Computed values

isolated Ru⁰–Lu⁰ atom pair, lowest state found, E(AB) − E(A) − E(B) | scalar-relativistic PBE0 (remark: not checked against measurements) | interaction energy (0.8 Å apart) 595.8 eV | interaction energy (0.9 Å apart) 347.5 eV | interaction energy (1 Å apart) 204.7 eV | interaction energy (1.1 Å apart) 121.6 eV | interaction energy (1.2 Å apart) 72.06 eV | interaction energy (1.3 Å apart) 41.93 eV
isolated Sc⁰–Ti⁰ atom pair, lowest state found, E(AB) − E(A) − E(B) | scalar-relativistic PBE0 (remark: not checked against measurements) | interaction energy (1.8 Å apart) 0.154 eV | interaction energy (2 Å apart) -0.466 eV